Computed values

At the ωB97X-D3(BJ) level, the transition state of the gas-phase oxidative addition CuCp + SiH2Cl2 → Cu(SiH2Cl)CpCl (singlet path) shows an imaginary frequency magnitude of 80 cm^-1 and a sum of Hirshfeld charges on the atoms of the first reactant of 0.14 e.

At the ωB97X-D3(BJ) level, the activated complex in the gas-phase protolytic reaction between WO2ClF and HF that yields WO2F2 and HCl (singlet path) shows an imaginary frequency magnitude of 565 cm^-1 and a sum of Hirshfeld charges on the atoms of the first reactant of 0.01 e.

At the ωB97X-D3(BJ) level, the activated complex in the gas-phase protolytic reaction between TiCl4 and CH3CH2OH that yields Ti(CH3CH2O)Cl3 and HCl (singlet path) shows an imaginary frequency magnitude of 856 cm^-1 and a sum of Hirshfeld charges on the atoms of the first reactant of -0.11 e.

At the ωB97X-D3(BJ) level, the gas-phase protonolysis TS for RuF5 + (CH3)3CNH2 → Ru((CH3)3CNH)F4 + HF (quartet path) shows an imaginary frequency magnitude of 309 cm^-1, a F···N separation in the additional bonding contact between the reactants of 3.77 Å, a Mayer bond order (MBO) of the additional F–N bond linking the reactants of 0.13, a sum of Hirshfeld charges on the atoms of the first reactant of -0.18 e and an α minus β electron population on the first reactant's atoms of 2.80.

At the ωB97X-D3(BJ) level, the transition state for the insertion reaction RhCl3 + SiHCl → Rh(SiHCl2)Cl2 in the gas phase (singlet path, step 2 of 2) shows an imaginary frequency magnitude of 45 cm^-1 and a sum of Hirshfeld charges on the atoms of the first reactant of -0.14 e.

According to ωB97X-D3(BJ), the transition state of the gas-phase reaction MoCp2 + B(OH)(OSiH3)2 → MoH(OB(OSiH3)2)Cp2 (singlet path; second reactant: a molecular model of boron's hydroxyl; surface modeled: silica) has an imaginary frequency magnitude of 1346 cm^-1 and a sum of Hirshfeld charges on the atoms of the first reactant of 0.22 e.

According to ωB97X-D3(BJ), the transition structure for OsO3(SiH2ClO)Cl formation by gas-phase addition of SiH2Cl2 to OsO4 (singlet path) has an imaginary frequency magnitude of 150 cm^-1 and a sum of Hirshfeld charges on the atoms of the first reactant of 0.13 e.

According to ωB97X-D3(BJ), the activated complex in the gas-phase protolytic reaction between SiH3N(CH3)2 and CH3CH2OH that yields SiH3OCH2CH3 and HN(CH3)2 (singlet path) has an imaginary frequency magnitude of 1146 cm^-1 and a sum of Hirshfeld charges on the atoms of the first reactant of 0.07 e.